First-principles data

TASK predicts that oxygen vacancy with incorporated nitrogen near the interface between amorphous Al₂O₃ and the amorphous InGaZn₄O₇ beneath it (1.9 Å from interface 1 on the amorphous Al₂O₃ side) (remark: one site in one model; includes a wider rearrangement of the stack; the same calculation in HSE06 missed its lab check) has a transition level above valence band of amorphous InGaZn4O7 (+4/0) of 0.81 eV.
scalar-relativistic MP2 gives an isolated system of one neutral magnesium atom and one neutral iridium atom (lowest-lying state found, central collision (b = 0), energy in the centre-of-mass frame) (remark: not checked against measurements; lacks spin-orbit coupling, which matters here; less sure, as one determinant describes the pair poorly) a distance of closest approach (at 1 eV) of 1.889 Å and a distance of closest approach (at 3 eV) of 1.730 Å.
HISS gives a Se vacancy with added H near the interface of amorphous HfO2 on monolayer WSe2 (1.6 Å from interface 1 in monolayer WSe₂) (remark: one site in one model; the same calculation in HSE06 missed its lab check) a transition level above valence band of monolayer WSe2 (0/-1) of 1.17 eV and a transition level above valence band of monolayer WSe2 (-1/-2) of 1.65 eV.
ωB97X-D3(BJ) predicts that gaseous BMe(OEt)⁺ (singlet, cation of: ethoxo(methyl)boron) has a B-C distance (center to ligand) of 1.509 Å, a B-O distance of 1.221 Å and a C-B-O angle of 179 degrees.